Relaxed structures from a DFT study of a Mo vacancy near the interface of amorphous HfO2 on monolayer MoS2

They can include metastable forms and reference structures, such as a clean host or a free molecule. Learned potentials proposed many of the starting structures, and made any amorphous part.

A periodic cell (H8Hf46Mo15O96S32, net moment 2 μB), relaxed in r2SCAN+rVV10:
197
Lattice="12.6898 0 0 0 10.9897 0 0 0 19.6023" pbc="T T T"
S 6.712 1.028 1.492
S 9.953 1.037 1.503
S 8.34 3.814 1.49
S 0.362 1.027 1.589
S 5.042 3.738 1.555
S 1.901 3.768 1.612
S 11.486 3.796 1.558
S 6.697 6.449 1.588
S 0.367 6.535 1.593
S 3.497 6.475 1.636
S 9.893 6.543 1.557
S 5.108 9.139 1.643
S 8.239 9.22 1.6
S 1.987 9.259 1.639
S 11.485 9.277 1.577
S 3.536 0.982 1.83
Mo 8.373 0.129 3.018
Mo 6.747 2.91 3.005
Mo 11.454 0.13 3.127
Mo 9.876 2.871 3.083
Mo 5.117 5.527 3.144
Mo 8.316 5.584 3.109
Mo 11.457 5.625 3.125
Mo 9.877 8.355 3.117
Mo 1.858 0.098 3.202
Mo 0.332 2.857 3.158
Mo 3.445 2.875 3.185
Mo 1.906 5.578 3.179
Mo 0.364 8.348 3.158
Mo 3.539 8.285 3.216
Mo 6.652 8.251 3.154
S 6.08 0.628 3.395
S 8.276 3.731 4.644
S 8.233 9.297 4.631
S 11.45 9.293 4.646
S 0.278 1.032 4.726
S 9.812 1.063 4.651
S 5.156 3.655 4.679
S 11.425 3.804 4.662
S 3.539 6.422 4.721
S 6.723 6.43 4.685
S 0.327 6.524 4.723
S 9.865 6.531 4.684
S 1.942 9.237 4.745
S 3.395 1.01 4.826
S 1.891 3.78 4.76
S 5.122 9.114 4.77
O 2.671 1.278 6.195
H 10.637 8.161 6.675
H 8.203 10.101 6.677
H 8.199 3.534 7.128
O 11.167 10.829 7.177
O 11.377 8.012 7.275
Hf 9.902 1.254 7.419
O 11.219 2.664 7.388
O 8.386 10.761 7.363
H 5.473 5.574 7.463
O 5.942 6.413 7.617
O 2.727 6.715 7.709
O 8.124 2.982 7.93
O 4.537 4.056 7.925
O 3.626 9.97 7.882
O 0.562 4.978 8.031
O 1.23 10.064 7.966
Hf 2.438 0.811 8.201
O 4.512 1.28 8.292
Hf 2.734 4.815 8.279
O 1.92 2.856 8.391
O 10.394 5.05 8.425
Hf 11.854 6.329 8.351
Hf 12.024 9.709 8.517
Hf 2.503 8.428 8.605
O 6.839 9.043 8.58
Hf 5.895 2.785 8.675
Hf 12.541 3.111 8.764
Hf 5.319 10.381 8.826
O 0.462 7.864 9.01
O 6.837 0.82 9.254
O 0.155 1.171 9.271
Hf 6.455 7.103 9.323
O 9.778 0.778 9.369
Hf 8.429 10.109 9.422
O 8.423 6.504 9.46
O 10.049 8.922 9.506
O 6.748 4.583 9.639
O 4.517 8.103 9.578
Hf 8.884 4.479 9.665
O 2.958 5.307 10.225
O 2.491 0.36 10.258
O 10.646 3.267 10.386
O 11.586 6.527 10.383
O 12.468 9.872 10.525
O 5.296 2.659 10.56
O 0.375 3.817 10.615
O 2.286 8.332 10.709
O 5.161 10.667 10.767
O 8.011 2.807 10.925
O 7.776 8.614 10.907
Hf 9.513 7.411 10.982
Hf 0.552 0.683 11.211
Hf 9.708 1.676 11.233
O 5.709 6.338 11.168
Hf 0.167 8.019 11.198
O 8.256 0.059 11.303
Hf 3.818 7.046 11.286
Hf 6.479 1.173 11.405
O 9.626 5.363 11.411
Hf 6.094 4.29 11.634
Hf 11.593 4.769 11.747
Hf 2.13 4.112 11.76
Hf 3.382 10.364 11.822
O 0.826 5.699 12.072
O 10.978 8.273 12.127
O 11.432 0.958 12.197
O 1.399 2.26 12.359
O 4.197 4.311 12.439
O 4.441 8.693 12.447
O 1.471 10.419 12.529
Hf 7.627 9.426 12.789
O 3.954 0.778 12.988
O 6.277 2.553 13.003
O 7.51 4.837 13.039
O 8.645 7.507 13.03
O 0.838 8.063 13.066
O 6.496 0.016 13.172
O 9.176 1.865 13.226
O 3.08 6.643 13.193
O 11.732 3.678 13.411
O 9.339 9.966 13.5
O 11.539 6.263 13.729
O 2.054 4.241 13.804
Hf 10.519 0.532 14.126
Hf 1.098 6.272 14.108
Hf 10.416 8.084 14.101
Hf 0.709 2.669 14.285
Hf 7.911 3.177 14.269
O 5.359 6.106 14.271
Hf 4.365 7.906 14.343
Hf 5.254 1.042 14.446
Hf 7.403 6.433 14.43
O 6.521 8.456 14.372
Hf 0.954 9.62 14.418
O 11.608 9.769 14.515
Hf 3.972 4.656 14.556
O 1.121 0.66 14.783
O 2.879 9.202 14.9
O 4.112 2.64 15.161
O 9.352 6.314 15.179
Hf 10.916 4.927 15.277
O 11.806 1.857 15.39
O 0.272 4.72 15.44
O 0.606 7.722 15.438
O 6.879 1.95 15.498
O 9.559 3.394 15.459
O 7.171 4.671 15.531
O 2.761 6.026 15.566
O 5.044 10.459 15.641
O 9.531 0.682 15.798
O 9.32 8.844 15.858
O 1.604 2.734 16.199
O 4.603 7.979 16.376
O 11.318 6.647 16.538
O 7.207 7.091 16.484
O 4.623 4.649 16.64
Hf 6.409 9.048 16.623
O 0.971 9.805 16.728
Hf 0.626 0.833 16.822
Hf 3.241 9.645 16.9
Hf 10.57 2.212 17.08
Hf 3.58 2.588 17.149
O 7.426 10.694 17.096
O 11.157 4.196 17.238
Hf 9.494 7.261 17.154
Hf 0.146 7.877 17.338
Hf 9.589 10.324 17.339
O 2.688 0.665 17.363
Hf 0.56 4.127 17.399
Hf 6.545 5.225 17.36
O 11.393 0.257 17.451
Hf 7.089 1.708 17.466
Hf 3.136 6.13 17.551
O 2.409 8.053 17.844
O 5.159 1.691 17.915
O 0.962 6.072 17.929
O 10.921 8.623 17.956
O 12.569 2.334 18.076
O 7.137 3.574 18.14
O 2.597 4.137 18.107
O 5.008 9.622 18.148
O 9.057 1.425 18.183
O 8.495 5.79 18.239
O 8.264 8.691 18.221
O 5.027 6.263 18.532
H 5.175 10.455 18.615
H 8.867 5.05 18.734
H 5.186 6.952 19.192
H 8.164 8.679 19.19

A periodic cell (H8Hf46Mo15O96S32, charge +2), relaxed in r2SCAN+rVV10:
197
Lattice="12.6898 0 0 0 10.9897 0 0 0 19.6023" pbc="T T T"
S 3.248 6.575 1.446
S 0.097 1.179 1.544
S 6.591 1.208 1.516
S 4.883 3.835 1.543
S 8.118 3.926 1.548
S 11.245 3.925 1.547
S 6.531 6.599 1.464
S 0.118 6.657 1.533
S 9.669 6.683 1.54
S 1.676 9.402 1.491
S 4.864 9.387 1.48
S 11.223 9.427 1.541
S 9.696 1.196 1.58
S 1.666 3.895 1.559
S 8.056 9.444 1.56
S 3.324 1.151 1.771
Mo 4.889 5.748 3.027
Mo 3.245 8.385 2.982
Mo 6.475 8.384 3.011
Mo 1.631 0.24 3.105
Mo 8.074 0.312 3.093
Mo 11.242 0.255 3.127
Mo 0.112 2.998 3.133
Mo 3.216 3.019 3.129
Mo 6.542 3.001 3.096
Mo 9.679 3.035 3.126
Mo 1.703 5.729 3.094
Mo 8.081 5.759 3.088
Mo 11.239 5.758 3.102
Mo 0.126 8.485 3.089
Mo 9.644 8.505 3.097
S 4.875 10.128 3.375
S 4.888 3.918 4.617
S 3.336 6.673 4.6
S 6.436 6.672 4.608
S 1.762 9.374 4.623
S 7.966 9.412 4.597
S 11.234 9.403 4.631
S 0.105 1.155 4.688
S 9.661 1.193 4.671
S 6.543 1.267 4.667
S 1.688 3.934 4.707
S 8.086 3.966 4.664
S 11.243 3.958 4.682
S 0.14 6.664 4.657
S 9.646 6.681 4.66
S 3.163 1.151 4.76
O 2.544 1.362 6.154
H 8.131 10.077 6.715
H 10.566 8.085 6.791
H 8.286 3.484 7.143
O 11.257 10.808 7.142
O 11.415 7.948 7.228
O 11.307 2.609 7.34
O 8.522 10.675 7.362
Hf 9.971 1.216 7.458
H 5.572 5.504 7.49
O 6.047 6.353 7.575
O 2.81 6.668 7.662
O 3.683 9.923 7.817
O 8.225 2.901 7.92
O 4.614 4.005 7.897
O 1.289 10.01 7.932
O 0.633 4.942 7.998
Hf 2.467 0.762 8.244
O 4.538 1.225 8.281
Hf 2.815 4.771 8.279
Hf 11.916 6.279 8.349
O 1.999 2.827 8.381
O 10.469 4.981 8.413
O 6.893 9.005 8.536
Hf 12.075 9.65 8.483
Hf 2.568 8.378 8.578
Hf 5.956 2.709 8.669
Hf 12.614 3.078 8.74
Hf 5.353 10.318 8.838
O 0.525 7.817 8.969
O 6.885 0.752 9.229
O 0.276 1.136 9.24
Hf 6.534 7.059 9.303
O 9.869 0.7 9.379
O 8.489 6.442 9.438
Hf 8.489 10.043 9.415
O 4.588 8.083 9.548
O 10.11 8.85 9.471
O 6.819 4.504 9.614
Hf 8.953 4.414 9.66
O 2.565 0.287 10.247
O 3.031 5.262 10.212
O 10.708 3.197 10.373
O 11.655 6.479 10.373
O 12.521 9.827 10.482
O 5.359 2.594 10.552
O 0.439 3.768 10.59
O 2.347 8.272 10.678
O 5.218 10.619 10.778
O 8.071 2.741 10.922
O 7.829 8.547 10.876
Hf 9.579 7.348 10.967
O 5.772 6.278 11.126
Hf 0.605 0.627 11.199
Hf 9.77 1.616 11.242
Hf 0.229 7.981 11.177
Hf 3.884 7.002 11.263
O 8.315 10.984 11.292
Hf 6.545 1.115 11.408
O 9.693 5.305 11.393
Hf 6.165 4.23 11.619
Hf 2.2 4.053 11.742
Hf 11.661 4.711 11.738
Hf 3.448 10.306 11.841
O 0.893 5.628 12.056
O 11.037 8.227 12.109
O 11.498 0.892 12.192
O 1.461 2.2 12.333
O 4.268 4.239 12.422
O 4.507 8.629 12.44
O 1.518 10.353 12.502
Hf 7.686 9.361 12.771
O 4.006 0.708 13.016
O 6.338 2.485 13.009
O 7.577 4.765 13.031
O 8.702 7.444 13.007
O 0.901 7.999 13.041
O 9.236 1.791 13.227
O 3.143 6.574 13.154
O 6.56 10.94 13.171
O 11.794 3.61 13.397
O 9.395 9.896 13.496
O 11.598 6.197 13.694
O 2.124 4.171 13.788
Hf 10.581 0.458 14.122
Hf 1.165 6.205 14.079
Hf 10.477 8.018 14.083
Hf 0.775 2.6 14.265
Hf 7.972 3.1 14.278
O 5.425 6.029 14.255
Hf 4.416 7.817 14.329
Hf 7.467 6.364 14.41
O 6.58 8.393 14.36
Hf 1.018 9.553 14.4
Hf 5.332 0.982 14.453
Hf 4.042 4.571 14.53
O 11.67 9.695 14.514
O 1.185 0.593 14.767
O 2.954 9.15 14.874
O 4.182 2.572 15.157
Hf 10.984 4.86 15.244
O 9.412 6.247 15.159
O 11.874 1.789 15.381
O 0.34 4.657 15.418
O 0.697 7.656 15.413
O 6.949 1.885 15.534
O 9.628 3.329 15.45
O 7.236 4.605 15.523
O 2.843 5.974 15.529
O 5.116 10.411 15.672
O 9.598 0.611 15.798
O 9.369 8.782 15.861
O 1.671 2.669 16.186
O 4.674 7.921 16.363
O 11.389 6.599 16.485
O 7.266 7.029 16.476
O 4.677 4.574 16.639
Hf 6.486 8.992 16.573
O 1.046 9.737 16.708
Hf 0.69 0.767 16.804
Hf 3.306 9.583 16.873
Hf 10.636 2.152 17.062
Hf 3.642 2.521 17.141
Hf 9.567 7.187 17.13
O 7.493 10.622 17.139
O 11.22 4.144 17.222
Hf 6.597 5.161 17.33
Hf 0.213 7.814 17.307
Hf 9.66 10.258 17.336
O 2.748 0.596 17.364
Hf 0.62 4.063 17.373
O 11.466 0.191 17.453
Hf 7.148 1.641 17.515
Hf 3.188 6.059 17.513
O 2.492 7.993 17.846
O 5.206 1.613 17.932
O 1.024 6.01 17.919
O 11.007 8.542 17.954
O 12.635 2.278 18.07
O 2.656 4.071 18.111
O 9.14 1.372 18.189
O 7.182 3.525 18.157
O 8.565 5.718 18.226
O 8.366 8.604 18.236
O 5.088 9.546 18.176
O 5.069 6.228 18.514
H 5.266 10.453 18.484
H 8.951 4.921 18.607
H 5.244 7.097 18.897
H 8.248 8.558 19.193

A periodic cell (H8Hf46Mo15O96S32, charge -4), relaxed in r2SCAN+rVV10:
197
Lattice="12.6898 0 0 0 10.9897 0 0 0 19.6023" pbc="T T T"
S 7.861 1.469 1.487
S 11.056 1.48 1.519
S 6.273 4.18 1.545
S 9.483 4.195 1.498
S 12.668 4.165 1.525
S 1.572 6.891 1.494
S 7.852 6.94 1.495
S 11.078 6.916 1.47
S 0.007 9.71 1.487
S 9.485 9.725 1.464
S 1.498 1.448 1.574
S 4.72 1.453 1.625
S 3.133 4.13 1.624
S 4.667 6.93 1.561
S 6.262 9.737 1.557
S 3.127 10.09 2.148
Mo 9.454 0.566 3.036
Mo 9.464 6.035 3.03
Mo 7.888 8.786 3.033
Mo 11.08 8.775 2.996
Mo 12.595 0.537 3.081
Mo 6.344 0.565 3.111
Mo 1.51 3.26 3.139
Mo 7.902 3.296 3.061
Mo 11.045 3.301 3.083
Mo 3.119 5.992 3.138
Mo 6.297 6.011 3.091
Mo 12.657 5.998 3.064
Mo 1.485 8.647 3.083
Mo 4.787 8.682 3.131
Mo 4.746 3.272 3.161
S 3.12 10.027 4.197
S 9.494 9.674 4.536
S 1.455 1.408 4.628
S 7.92 1.483 4.633
S 10.99 1.451 4.637
S 9.464 4.235 4.625
S 7.902 6.965 4.595
S 11.043 6.957 4.553
S 12.64 9.664 4.584
S 4.807 1.452 4.713
S 3.129 4.148 4.709
S 6.353 4.207 4.666
S 12.612 4.209 4.656
S 1.528 6.901 4.696
S 4.724 6.9 4.702
S 6.341 9.702 4.653
H 11.49 7.442 6.637
H 8.951 10.092 6.612
H 8.868 3.389 7.106
O 2.491 2.131 7.33
H 6.236 5.467 7.274
O 9.077 10.713 7.346
O 11.843 10.69 7.311
Hf 10.622 1.193 7.417
O 12.137 7.521 7.364
O 11.934 2.595 7.477
O 1.488 4.756 7.642
O 6.636 6.3 7.559
O 3.577 6.579 7.669
O 5.261 3.851 7.817
O 4.239 9.769 7.818
O 8.822 2.836 7.909
O 1.842 9.761 7.967
Hf 3.504 4.667 8.22
Hf 3.037 0.516 8.301
O 5.091 1.067 8.303
Hf 0.955 2.852 8.373
O 10.941 4.993 8.37
Hf 12.598 9.289 8.384
O 7.49 8.939 8.503
Hf 6.524 2.573 8.625
Hf 0.021 5.83 8.55
Hf 3.187 8.194 8.633
Hf 5.911 10.186 8.83
O 1.239 7.487 9.1
O 7.427 0.643 9.238
O 0.993 1.089 9.3
Hf 7.125 7.006 9.259
O 10.334 0.745 9.377
O 9.039 6.415 9.434
O 10.647 8.839 9.429
Hf 9.037 10.047 9.371
O 2.911 3.201 9.631
O 7.398 4.404 9.574
Hf 9.53 4.379 9.599
O 5.222 8.06 9.58
O 0.523 4.253 9.934
O 3.625 5.545 10.149
O 3.11 0.159 10.313
O 12.111 6.539 10.446
O 0.382 9.69 10.36
O 5.896 2.514 10.514
O 11.048 3.185 10.591
O 2.993 8.289 10.774
O 5.729 10.541 10.776
Hf 10.141 7.345 10.94
O 8.374 8.518 10.864
O 8.489 2.628 10.995
O 6.427 6.206 11.112
Hf 1.11 0.507 11.188
Hf 0.804 7.921 11.181
Hf 10.242 1.537 11.274
Hf 4.544 6.945 11.291
O 8.807 10.908 11.305
Hf 7.038 1.04 11.415
Hf 2.857 4.02 11.443
O 10.179 5.329 11.386
Hf 6.773 4.135 11.554
Hf 12.12 4.673 11.633
Hf 3.974 10.162 11.847
O 1.424 5.46 11.977
O 1.722 2.29 12.103
O 11.573 8.247 12.139
O 11.977 0.743 12.17
O 4.808 4.227 12.275
O 5.17 8.582 12.492
O 2.015 10.239 12.497
Hf 8.188 9.274 12.767
O 6.796 2.408 13.038
O 8.134 4.653 13.029
O 9.218 7.375 13.001
O 1.45 7.889 13.045
O 4.489 0.579 13.063
O 3.683 6.535 13.126
O 7.076 10.864 13.19
O 9.743 1.682 13.274
O 12.251 3.585 13.369
O 9.886 9.818 13.516
O 2.705 4.033 13.69
O 12.131 6.156 13.671
Hf 1.718 6.078 14.005
Hf 11.109 0.356 14.127
Hf 1.256 2.593 14.145
Hf 10.989 7.935 14.08
O 5.961 5.937 14.165
Hf 8.469 2.991 14.293
Hf 4.96 7.727 14.34
Hf 4.574 4.461 14.444
Hf 7.993 6.265 14.395
O 7.122 8.29 14.395
Hf 1.545 9.451 14.396
Hf 5.845 0.862 14.475
O 12.194 9.588 14.534
O 1.65 0.537 14.665
O 3.497 9.085 14.851
O 4.708 2.48 15.106
O 9.935 6.15 15.142
Hf 11.505 4.774 15.185
O 12.373 1.753 15.323
O 0.877 4.568 15.339
O 10.13 3.257 15.442
O 1.283 7.538 15.392
O 7.739 4.51 15.498
O 3.389 5.858 15.46
O 7.471 1.763 15.553
O 5.644 10.275 15.691
O 10.125 0.516 15.794
O 9.87 8.684 15.867
O 2.183 2.594 16.105
O 11.924 6.545 16.428
O 5.183 7.768 16.352
O 5.225 4.492 16.541
O 7.793 6.893 16.465
Hf 7.026 8.845 16.648
O 1.581 9.673 16.644
Hf 1.215 0.715 16.716
Hf 3.857 9.519 16.866
Hf 11.157 2.072 17.037
Hf 4.161 2.472 17.085
Hf 10.106 7.103 17.129
O 8.03 10.505 17.096
O 11.759 4.08 17.15
O 3.281 0.526 17.267
Hf 1.153 3.983 17.317
Hf 7.156 5.037 17.346
Hf 0.759 7.737 17.272
O 12.015 0.101 17.363
Hf 10.194 10.177 17.375
Hf 3.75 6 17.451
Hf 7.668 1.502 17.552
O 1.564 5.934 17.81
O 2.999 7.923 17.787
O 5.725 1.601 17.852
O 11.521 8.473 17.918
O 0.452 2.198 17.971
O 3.179 4.02 18.009
O 7.839 3.394 18.067
O 9.699 1.212 18.17
O 9.1 5.646 18.216
O 8.841 8.498 18.229
O 5.598 9.337 18.153
O 5.613 6.008 18.479
H 9.444 4.983 18.834
H 5.803 9.849 18.954
H 8.721 8.357 19.181
H 5.642 6.409 19.368

A periodic cell (H8Hf46Mo15O96S32, charge -4), relaxed in r2SCAN+rVV10:
197
Lattice="12.6898 0 0 0 10.9897 0 0 0 19.6023" pbc="T T T"
S 11.206 6.992 1.429
S 0.189 9.768 1.437
S 9.614 9.787 1.434
S 7.968 1.529 1.506
S 11.172 1.549 1.461
S 1.588 1.573 1.458
S 0.089 4.246 1.479
S 9.603 4.262 1.485
S 1.723 6.908 1.495
S 7.984 7.015 1.495
S 3.306 9.621 1.467
S 3.313 4.138 1.621
S 6.42 4.235 1.577
S 4.841 6.951 1.602
S 6.376 9.818 1.578
S 4.765 1.461 1.832
Mo 0.074 0.629 3.003
Mo 9.603 0.624 3.005
Mo 11.179 3.364 3.043
Mo 0.084 6.07 3.023
Mo 9.609 6.111 3.014
Mo 1.738 8.764 3.01
Mo 8.026 8.854 3.032
Mo 11.239 8.85 2.951
Mo 1.614 3.303 3.085
Mo 8.055 3.361 3.078
Mo 3.266 6.003 3.125
Mo 6.468 6.074 3.11
Mo 4.833 8.788 3.104
Mo 6.474 0.643 3.172
Mo 4.928 3.307 3.219
S 1.642 1.473 4.493
S 11.193 7.047 4.519
S 0.157 9.744 4.511
S 9.663 9.746 4.509
S 8.115 1.539 4.646
S 11.153 1.502 4.592
S 0.047 4.279 4.612
S 9.631 4.306 4.612
S 1.658 6.966 4.611
S 8.066 7.045 4.606
S 3.255 9.702 4.552
S 3.244 4.174 4.712
S 6.534 4.288 4.697
S 4.859 6.954 4.661
S 6.438 9.741 4.652
S 5.07 1.582 4.872
H 11.507 7.417 6.618
H 8.892 10.049 6.617
H 8.831 3.359 7.108
O 2.41 2.049 7.31
H 6.209 5.437 7.28
O 11.803 10.634 7.293
O 9.035 10.675 7.339
Hf 10.592 1.147 7.4
O 12.126 7.482 7.371
O 11.905 2.549 7.469
O 6.611 6.276 7.548
O 1.45 4.715 7.642
O 3.545 6.554 7.634
O 5.222 3.832 7.804
O 8.786 2.807 7.91
O 4.199 9.73 7.859
O 1.802 9.716 8.002
Hf 3.468 4.656 8.204
Hf 2.991 0.462 8.306
O 5.044 1.034 8.305
Hf 0.922 2.807 8.38
O 10.917 4.946 8.384
Hf 12.56 9.252 8.4
O 7.45 8.907 8.505
Hf 6.473 2.539 8.608
Hf 12.68 5.791 8.561
Hf 3.154 8.147 8.642
Hf 5.875 10.157 8.84
O 1.208 7.439 9.118
O 7.388 0.615 9.233
O 0.935 1.05 9.315
Hf 7.084 6.972 9.26
O 10.3 0.716 9.36
O 9.002 6.379 9.431
O 10.605 8.806 9.429
Hf 8.998 10.015 9.369
O 2.886 3.166 9.604
Hf 9.485 4.343 9.602
O 7.351 4.377 9.568
O 5.182 8.008 9.591
O 0.523 4.218 9.966
O 3.556 5.535 10.126
O 3.062 0.133 10.323
O 12.059 6.503 10.445
O 0.34 9.645 10.378
O 5.856 2.484 10.503
O 11.018 3.155 10.587
O 2.957 8.253 10.792
O 5.692 10.512 10.783
Hf 10.094 7.311 10.943
O 8.332 8.489 10.861
O 8.455 2.604 10.987
O 6.391 6.176 11.115
Hf 1.064 0.466 11.201
Hf 0.766 7.871 11.194
Hf 10.204 1.507 11.267
Hf 4.501 6.892 11.309
O 8.77 10.881 11.297
Hf 7.002 1.017 11.409
Hf 2.768 3.998 11.41
O 10.129 5.292 11.392
Hf 6.716 4.109 11.545
Hf 12.07 4.646 11.64
Hf 3.928 10.119 11.842
O 1.37 5.468 11.977
O 1.667 2.263 12.097
O 11.525 8.21 12.141
O 11.927 0.71 12.175
O 4.739 4.238 12.242
O 5.135 8.546 12.489
O 1.977 10.21 12.511
Hf 8.137 9.246 12.764
O 6.737 2.388 13.026
O 8.076 4.627 13.026
O 9.167 7.347 13
O 4.435 0.531 13.07
O 1.397 7.868 13.061
O 3.631 6.521 13.152
O 7.037 10.846 13.188
O 9.692 1.656 13.266
O 12.202 3.559 13.37
O 9.836 9.788 13.514
O 2.645 4.011 13.671
O 12.078 6.128 13.676
Hf 1.664 6.053 14.014
Hf 11.055 0.329 14.131
Hf 1.206 2.566 14.146
Hf 10.939 7.911 14.081
O 5.904 5.916 14.169
Hf 8.415 2.966 14.285
Hf 4.917 7.718 14.348
Hf 4.513 4.441 14.433
Hf 7.94 6.239 14.392
O 7.078 8.268 14.396
Hf 1.5 9.425 14.41
Hf 5.79 0.83 14.47
O 12.143 9.563 14.538
O 1.597 0.51 14.67
O 3.448 9.059 14.875
O 4.656 2.458 15.094
O 9.882 6.128 15.142
Hf 11.45 4.749 15.188
O 12.318 1.726 15.32
O 0.82 4.539 15.341
O 10.075 3.232 15.435
O 1.228 7.51 15.402
O 7.413 1.742 15.549
O 7.687 4.484 15.495
O 3.32 5.803 15.471
O 5.6 10.252 15.699
O 10.068 0.49 15.796
O 9.811 8.664 15.872
O 2.129 2.569 16.102
O 11.868 6.519 16.432
O 5.143 7.744 16.358
O 5.17 4.461 16.54
O 7.74 6.867 16.464
Hf 1.166 0.688 16.72
Hf 6.982 8.823 16.653
O 1.528 9.646 16.661
Hf 3.809 9.483 16.898
Hf 11.102 2.045 17.035
Hf 4.109 2.445 17.077
Hf 10.051 7.081 17.126
O 7.979 10.486 17.106
O 11.699 4.053 17.152
O 3.234 0.504 17.258
Hf 1.094 3.954 17.32
Hf 7.099 5.013 17.341
Hf 0.708 7.708 17.281
O 11.958 0.076 17.364
Hf 10.14 10.153 17.385
Hf 7.615 1.483 17.545
Hf 3.689 5.954 17.454
O 1.496 5.897 17.832
O 2.942 7.867 17.763
O 5.672 1.592 17.876
O 11.466 8.45 17.919
O 0.394 2.169 17.969
O 3.119 3.979 18.015
O 7.79 3.376 18.065
O 9.643 1.195 18.171
O 9.04 5.631 18.22
O 8.783 8.475 18.235
O 5.562 9.298 18.169
O 5.547 5.968 18.486
H 9.395 4.961 18.824
H 5.749 9.815 18.971
H 8.645 8.283 19.175
H 5.583 6.433 19.346
